{"compound": "Nb2O5 in the amorphous state", "system": "reaction Nb-O + HBr → Nb-Br + H-O of one molecule with one Nb-O bond, at one 1.94 Å bond picked as typical, with the attacked Nb bonded to 7 O, and the leaving O to 2 Nb at an angle of 166° to the bond, with the molecule beside it, before it reacts", "method": "r²SCAN+rVV10", "remark": "a learned potential made the glass", "Bader charge on Nb at the site of attack [e]": 2.80, "partial charge (Bader) on the leaving O [e]": -1.09, "QTAIM charge of the molecule's Br atom [e]": -0.11, "Bader charge on the transferred H atom [e]": 0.23}